Computed values

According to rev-vdW-DF2, SiHI₂ on MnP-type RhSi(011) (axes b < a < c), Si termination, precovered with 12.6 Si per nm² (1.58 nm² cell) (remark: the search may have missed a lower arrangement of the layer) has a nearest-neighbor distance from adsorbate Si to surface Si of 2.35 Å, a d(I–Si) in the adsorbate of 2.48 Å and a d(Si–H) in the adsorbate of 1.49 Å.
At the rev-vdW-DF2 level, SiHBr/HfSi(210) (Si termination, lattice parameters b < c < a) shows a nearest-neighbor distance from adsorbate Si to surface Si of 2.67 Å, a nearest surface Hf distance from adsorbate Si of 2.69 Å, a nearest surface Hf distance from adsorbate H of 2.09 Å, a nearest surface Hf distance from adsorbate Br of 2.74 Å, a d(Si–H) in the adsorbate of 1.58 Å and a d(Si–Br) in the adsorbate of 2.57 Å.
According to rev-vdW-DF2, SiH₃SiHSiH₃ adsorbed on Si-terminated PtSi(011) (axes b < a < c) with 15.8 Si per nm² adsorbed beforehand (1.58 nm² cell) (remark: the surface itself rearranges; the layer rearranges into a lower form than its reference; the search may have missed a lower arrangement of the layer) has a nearest-neighbor distance from adsorbate Si to surface Si of 2.35 Å, a longest Si-H bond length in the adsorbate of 1.50 Å and a d_Si–Si of the adsorbed species of 2.35 Å.